Simulation summary

## (101)-oriented alpha-cristobalite SiO2 with 4.9 Q3 Si-OH surface sites per nm², band of the O-H stretch of hydrogen-bonded OH bonded to Si (one mode per cell) at the reacting site after the step O-HfCl3* + O → O-HfOCl2* + Cl (earlier: HfCl4 binds at O-H and loses Cl as HCl), 1.6 nm² supercell
r2SCAN+rVV10 results
remark: such values missed their lab check in r2SCAN+rVV10; the product may have lower forms; rough for a hydrogen-bonded group
anharmonic frequency (Morse estimate): 3102 cm-1

## β-Si3N4(0001) covered with NH2 (6.0 nm⁻²) and NH (6.0 nm⁻²), band of the N-H stretch of hydrogen-bonded NH bonded to two Si (the higher in wavenumber of 2 such; one mode per cell) at the reacting site before the step N-H* + N-Hf(NH2)3* → (N)2Hf(NH2)2* + NH3 (earlier: HfCl4 binds at N-H and loses Cl as HCl, then NH3 replaces the grafted group's Cl with NH2, releasing HCl (three times)), 1.5 nm² supercell
r2SCAN+rVV10 results
remark: such values missed their lab check in r2SCAN+rVV10; rough for a hydrogen-bonded group
anharmonic frequency (Morse estimate): 3224 cm-1